DFT results

Formula & Symmetry & Case & Method & Remark & Ca 2p core-level shift with respect to Ca_Ga in the -1 charge state [eV] & Initial-state term of ΔE$_{B}$(Ca 2p) (reference: Ca on the Ga site, defect charge -1) [eV] & Final-state contribution to the Ca 2p core-level shift relative to Ca on the Ga site in charge state -1 [eV] \\
\hline
beta-Ga$_{2}$O$_{3}$ & C2/m & calcium-gallium pair (Ca$_\text{Ga}$–Ga$_\text{i}$), charge 0, on the Ga site with 6 O at 1.94 to 2.07 Å, atom: Ca with 6 O at 2.17 to 2.32 Å, part of the defect & r2SCAN ΔSCF & such values missed their lab check, which had only other elements & 0.58 & 0.58 & 0.00 \\